gaseous Au(PF3), name: (trifluorophosphine)gold
functional: ωB97X-D3(BJ)
Au-P distance: 2.290 Å